cobalt phosphoselenide(001) slab [No. 198], 8.3 Å film | PET-OMat-S (machine-learned potential) | γ_surf: 0.95 J m-2
NbNiSi2(100) slab [No. 129], 3.5 Å film | HISS (remark: doubtful: it includes the strain energy of another functional's geometry) | γ_surf: 2.48 J m-2
Nb4W3(0001) slab [No. 166], 13.0 Å film | WC (remark: doubtful: it includes the strain energy of another functional's geometry) | γ_surf: 3.53 J m-2
CdZn3S2Se2(010) slab [No. 8], 4.0 Å film | r²SCAN | γ_surf: 0.36 J m-2
YScCr2O8(100) slab [No. 119], 10.4 Å film | r²SCAN | γ_surf: 0.53 J m-2
B2 YAl(110) slab, 12.6 Å film | DFT-LDA (remark: doubtful: it includes the strain energy of another functional's geometry) | γ_surf: 1.32 J m-2
CoNi [P-6m2], (11-20) surface, 7.3 Å film | GGA-PBEsol | γ_surf: 2.94 J m-2
YCu4Zn2(100) slab [No. 139], 6.4 Å film | GGA-PBEsol | γ_surf: 1.63 J m-2